DFT results

compound	space group	functional	spin splitting between the valence band edges [eV]	energy of the other spin channel's band edge above the conduction band minimum [eV]
Cr₄OF₁₁	P1̄	r2SCAN+U	2.03	2.27
WBaF₇	P2₁/m	r2SCAN+U	3.07	0.63